compound; space group; case; functional; remark; result
KLuS2; R-3m; -; LDA; -; electron effective mass 0.49 mₑ
CuGePSe; R3m; -; HSE; -; near-Fermi-level density of states (DOS, window half-width ≈ 0.2 eV) 0.031 states/eV per atom
KIBr2; P63/mmc; -; PET-MAD-S 1.6+D3(BJ) (machine-learned potential); doubtful: it relaxed to a cell whose proportions differ from the given one's by over 8%; "single-crystal elastic constant C44 0.49 GPa; ν_VRH 0.452"
RhNi6Ag; P4/mmm; -; PET-OMat-S (machine-learned potential); -; "GH 78.53 GPa; VRH-averaged elastic modulus E 206.1 GPa; single-crystal elastic constant C11 249.7 GPa; single-crystal elastic constant C12 148.7 GPa; single-crystal elastic constant C13 151.2 GPa; single-crystal elastic constant C33 245.4 GPa"
CeN; Fm-3m; -; r²SCAN; doubtful; near-Fermi-level density of states (DOS, window half-width ≈ 0.2 eV) 1.178 states/eV per atom
GeO2; P63/mmc; -; r²SCAN; -; electron effective mass 0.34 mₑ
TiMnPtAl; F-43m; -; GGA-PBEsol; -; calculated band gap Eg 0.23 eV
CoNi8CuSn2; P3m1; -; r²SCAN; -; ΔEf 0.03 eV per atom
Hg4SiGe3; R3m; on the lattice of Sn4SiGe3; WC; -; near-Fermi-level density of states (DOS, window half-width ≈ 0.2 eV) 0.318 states/eV per atom
GaAlBi2; P63mc; -; HSE06+D3(BJ); -; calculated band gap Eg 0.00 eV
CaSn2S3; P-3m1; -; HSE; -; "a 4.095 angstrom; cell length c 10.10 angstrom; calculated density 4.230 g/cm^3; ⟨dNN⟩ 2.887 angstrom; shortest Ca nearest-neighbour distance 2.864 angstrom; maximum first-shell bond length around calcium 2.864 angstrom"
Ge2SeTe; P21/m; -; rev-vdW-DF2; -; ΔEf -0.15 eV per atom